First-principles data

Calculations on triclinic Mg2H4MoWO10 (P1) with MACE-MPA-0 (machine-learned potential) yield a shear modulus (Hill average) of 27.17 GPa, a Young's modulus (Hill average) of 69.62 GPa, a highest zone-centre vibration of the computed cell of 3544 cm⁻¹, an energy of mixing from MgH2MoO5 and MgH2WO5 in the P-1 structure of -0.918 meV/atom, a Poisson's ratio (Hill average) of 0.281 and a longitudinal speed of sound in a polycrystal of 4.964 km/s.